Computed values

ωB97M-V//ωB97X-D3(BJ) gives gaseous InMe2F (name: fluorodimethylindium) a In 5p share of the extra electron's orbital in the relaxed anion of 42 %, a In 5s share of the extra electron's orbital in the relaxed anion of 25 %, a C 2p share of the extra electron's orbital in the relaxed anion of 12 %, a H 1s share of the extra electron's orbital in the relaxed anion of 4 %, a share of the extra electron's orbital in the relaxed anion that lies outside the free atoms' occupied shells of 10 % and a root-mean-square radius of the extra electron's orbital in the relaxed anion of 2.2 Å.